Computed values

| Formula | Case | Functional | Remark | Result |
|---|---|---|---|---|
| GaMe3 adsorbed on hydroxylated monoclinic HfO2(-111), with 2.3 terminal OH and 2.3 bridging OH per nm² | molecularly adsorbed at 0.76 per nm² | ωB97M-V//r2SCAN+rVV10 | not checked against measurements | ΔE_ads (negative means binding) -1.35 eV |
| ZrCp(NMe2)3 adsorbed on α-quartz SiO2(0001) with 9.7 geminal silanols per nm² | molecularly adsorbed at 0.70 per nm² | rev-vdW-DF2//r2SCAN+rVV10 | the same calculation in r2SCAN+rVV10 missed its lab check | ΔE_ads (negative means binding) -0.71 eV |
| 1,2,4-triazole adsorbed on bare β-Mo2N(001) | molecularly adsorbed at 0.69 per nm² | vdW-DF2 | the same calculation in r2SCAN+rVV10 missed its lab check; the surface is metastable, as it has a lower form | ΔE_ads (negative means binding) -1.34 eV |
| SiH3I on Si-terminated C54-TiSi2(111) | - | rev-vdW-DF2 | this method missed its lab check; a pose with a barely broken bond is lower; some starts fell apart, so it may be short-lived | binding energy to the surface (negative if bound) -0.37 eV; formation energy E_f with respect to gaseous SiH4, HI and H2 -1.02 eV |